According to r2SCAN+rVV10, As3HMo3Na4 (P21/m) (spin-unpolarized) has a heat of formation of -0.35 eV atom⁻¹. At the r2SCAN+rVV10 level, GeMg2Te4 (Fd-3m) shows an elastic shear modulus of 14 GPa and an elastic modulus of 38 GPa. At the r2SCAN+D4 level, Au5Bi2Sb4 (1 1 1) (C2/c) shows an electron work function of 4.40 eV. According to r²SCAN, Ge4Sc2Ti3 (Pnma) has an elastic shear modulus of 76 GPa and an elastic modulus of 187 GPa.